Computed values

MgTe₃ in P4̄2₁m, No. 113 by PBEsol (remark: doubtful) → unit-cell edge length a 7.772 Å